Calculated properties

formula  symmetry  case  theory  VBM depth below vacuum [eV]
Cs$_4$SnTe$_4$  I$\bar{4}$2m  (001) surface plane  r2SCAN+rVV10  3.99
Ge2MoO7  C2  (100) surface  r²SCAN  8.18
Fe5B12N12S5  C2/m  (001) surface  r²SCAN  4.83
BaFe$_2$S$_4$  P4/nbm  (100) surface plane  r²SCAN  5.71